Within PBEsol on HSE06 geometries, C on N's site next to C on N's site in wurtzite AlN (P63mc) (charge +3, spin 1/2, about Cs symmetry, nucleus: Al with 3 N at 1.85 to 1.86 Å and 2 C at 2.05 to 2.30 Å, 2.05 Å from the atom with the most spin) (remark: the isotropic part lacks core polarization) is found to have an a_iso(²⁷Al) of 99.2 MHz and a b(²⁷Al) = (A_∥ − A_iso)/2 of 8.61 MHz.

Within PBEsol on HSE06 geometries, Ca on Al's site next to N on O's site in alpha-Al2O3 (R-3c) (charge -1, spin 1/2, about C1 symmetry, nucleus: Al with 5 O at 1.88 to 1.97 Å and 1 N at 1.96 Å, 1.96 Å from the atom with the most spin) (remark: the isotropic part lacks core polarization) is found to have an a_iso(²⁷Al) of -19.6 MHz and a b(²⁷Al) = (A_∥ − A_iso)/2 of 1.03 MHz.

Within r²SCAN on HSE06 geometries, the copper–aluminum complex (Cu_i–Al_Hf) in baddeleyite-type HfO2 (charge +1, spin 1/2, about C1 symmetry, nucleus: Al with 5 O at 1.79 to 2.13 Å and 1 Cu at 2.49 Å, part of the defect, 2.49 Å from the atom with the most spin) (remark: the isotropic part lacks core polarization) is found to have an a_iso(²⁷Al) of -6.17 MHz and a b(²⁷Al) = (A_∥ − A_iso)/2 of 0.69 MHz.

The germanium–aluminum complex (GeY–AlY) in cubic Y2O3 (charge 0, spin 1/2, on the Y site with 6 O at a mean 2.28 Å and the Y site with 6 O at a mean 2.28 Å, about C1 symmetry, nucleus: Al with 4 O at 1.82 to 1.89 Å, part of the defect, 3.87 Å from the atom with the most spin) was studied in DD-PBE0 on HSE06 geometries (remark: this charge is never the stable one; the isotropic part lacks core polarization), where its a_iso(²⁷Al) equals 0.05 MHz and its b(²⁷Al) = (A_∥ − A_iso)/2 equals -0.24 MHz.

Al on Si's site next to Ti on Hf's site in HfSiO4 (I41/amd) (charge +1, spin 1, about C1 symmetry, nucleus: Al with 4 O at 1.69 to 1.80 Å, part of the defect, 1.8 Å from the atom with the most spin) was studied in DD-PBE0 on HSE06 geometries (remark: the isotropic part lacks core polarization), where its a_iso(²⁷Al) equals -21.5 MHz and its b(²⁷Al) = (A_∥ − A_iso)/2 equals 0.73 MHz.